transition-state theory on r²SCAN+rVV10 (no better than guessing on published processes) predicts that the initial uptake of HfCl4 after the inhibitor acetic acid (100 Pa; a full layer wherever it stays) on bare Pt(111) vs. a-SiO2 (4.1 OH/nm²) (gas-phase precursor at a pressure of 10 Pa) (remark: this method missed its lab check on sticking probabilities; first steps on ideal surfaces, not a film's selectivity; one patch of a glass that a learned potential made; the limits are for a further step that takes 1 s or no time; the slab has a lower form; this approach missed its lab check on selectivity; uptake on Pt(111) is rough; uptake on SiO2 may be too low) has a lower estimate of log10 of the relative uptake rate, Pt(111) vs. SiO2, at T = 150 °C of 0.0, a lower estimate of log10 of the relative uptake rate, Pt(111) vs. SiO2, at T = 250 °C of 1.0, an upper bound for the uptake rate on Pt(111) relative to that on SiO2, as log10, at 150 °C of 2.5 and an upper bound for the uptake rate on Pt(111) relative to that on SiO2, as log10, at 250 °C of 2.9.